DFT results

MACE-MPA-0+D3(BJ) (machine-learned potential) run on Ga2PAs in Pmc21 finished: mean atomic volume = 22 Å³ per atom
DFT-r2SCAN run on tetragonal Pt8Ge (platinum germanide) in I4/mmm, no. 139, (001) surface plane, 7.9 Å slab finished: density of states N(E) averaged over approximately EF ± 0.2 eV = 0.926 states/eV per atom
PBEsol+U run on monoclinic SnTiO3 (tin titanium oxide) in P2_1/m, no. 11 finished: me* = 0.65 m_0
DFT-HSE06 run on monoclinic BaZrWN4 (barium zirconium tungsten nitride) in P2_1/m, no. 11, neutral N monovacancy (VN) (site 2 of 3), periodic cell with 28 atoms finished: largest atomic shift in the host crystal = 0.258 Å
PET-OMat-S (machine-learned potential) run on V5W4Cr in P4/mmm finished: lowest optical phonon frequency at Γ (imaginary shown as negative) = 35.93 cm^-1
SOGGA run on Y4AgZn in P4/mmm, neutral Y vacancy (next to 4 Zn), 24-atom cell finished: density of states N(E) averaged over approximately EF ± 0.4 eV = 1.173 states/eV per atom
DFT-r2SCAN run on monoclinic In2GaAl3P6 (indium gallium aluminum phosphide) in Pm, no. 6, neutral P monovacancy (VP) (next to 3 Al and 1 Ga), supercell size: 24 atoms, reference: pure elements finished: formation enthalpy = 4.4 eV
HSE12 run on cubic Mg2RuH6 (magnesium ruthenium hydride) in Fm-3m, no. 225, (111) surface plane, 15.2 Å slab finished: electron affinity = 1.5 eV
GW (G0W0 from HSE06) run on orthorhombic Si6C5Ge in C222, no. 21, neutral Si monovacancy (VSi) (3-fold site), periodic cell with 48 atoms finished: computed largest gap near EF = 1.310 eV, computed energy separation between the highest filled and lowest empty states = 1.310 eV
revTPSS run on tetragonal intermetallic Sc3Cu2Zn in P4/mmm, no. 123 finished: density of states N(E) averaged over approximately EF ± 0.4 eV = 0.835 states/eV per atom
DFT (LDA) run on monoclinic Al7PAs6 in Cm, no. 8, Si-for-As substitution (SiAs) (site 6 of 6), on 1 of 18 sublattice sites (remark: doubtful: it includes the strain energy of another functional's geometry) finished: energy of substitution = 2.2 eV
EAM (force field) run on tetragonal intermetallic AgAl in P4/mmm, no. 123, (100) surface plane, 10.0 Å slab finished: surface energy γ = 1.1 J m-2
DFT-r2SCAN run on hexagonal intermetallic Sr3PdSn3Bi2 in P-62m, no. 189 finished: density of states N(E) averaged over approximately EF ± 0.2 eV = 0.459 states/eV per atom
MACE-MPA-0 (machine-learned potential) run on hexagonal La2AgSi3 (lanthanum silver silicide) in P-6m2, no. 187 finished: lowest optical phonon frequency at Γ (imaginary shown as negative) = 85.56 cm^-1
DFT-HSE06 run on Ba3CaTe4 in P2/c, Se substituting for Te (next to 4 Ba and 2 Ca), 6.25% Se finished: cell length a = 8.412 Å, lattice parameter b = 9.721 Å, lattice parameter c = 8.406 Å, average bond length at the dopant site (6 nearest neighbors) = 3.333 Å, volumetric strain based on volume per atom = -0.999 %
MS1 run on Li5NbO5 in C2/c, neutral Li-on-Nb antisite, 44-atom cell, from the pure elements (remark: doubtful: it includes the strain energy of another functional's geometry) finished: formation enthalpy = 11.0 eV
DFT-HSE06 run on cubic Cu2O (copper oxide) in Pn-3m, no. 224, Ge-for-Cu substitution (GeCu), 6.25% Ge-doped finished: computed energy separation between the highest filled and lowest empty states = 0.000 eV
DFT (LDA) run on hexagonal SrAgP (strontium silver phosphide) in P6_3/mmc, no. 194, Ge-for-P substitution (GeP), on 1 of 8 sublattice sites (remark: doubtful: the moment doesn't fit the electron count, so bands are partly filled on this k-mesh) finished: total spin moment per cell = 0.518 Bohr magnetons, maximum atom-resolved spin moment = 0.121 Bohr magnetons
vdW-DF2 run on orthorhombic HfNb2P (hafnium niobium phosphide) in Cmcm, no. 63 finished: density of states N(E) averaged over approximately EF ± 0.4 eV = 0.543 states/eV per atom
DFT-r2SCAN run on A15 Cr3Ir, Mg-for-Ir substitution (MgIr), 25% Mg-doped finished: cell length a = 4.629 Å, volumetric strain based on volume per atom = 1.134 %
DFT-PBEsol run on LaPd4Ge2 in P42/mnm finished: formation energy = -0.8 eV/atom
DFT (LDA) run on orthorhombic intermetallic Mn2FePdNi8 in Amm2, no. 38, neutral H at an interstitial site (H_i), periodic cell with 24 atoms finished: density of states N(E) averaged over approximately EF ± 0.4 eV = 0.956 states/eV per atom, DOS spin polarization near EF = -6.98 %, total spin moment per cell = 28.18 Bohr magnetons, maximum atom-resolved spin moment = 3.347 Bohr magnetons
PBEsol+SOC run on UFeAs2 in P4/nmm, (100) surface, 3.9 Å film finished: net spin moment = 0.1 μ_B/atom
DFT (LDA) run on rhombohedral Cd3ZnS4 (cadmium zinc sulfide) in R3m, no. 160, neutral Cd monovacancy (VCd) (site 1 of 3), periodic cell with 32 atoms (remark: doubtful) finished: total spin moment per cell = 0.498 Bohr magnetons, maximum atom-resolved spin moment = 0.174 Bohr magnetons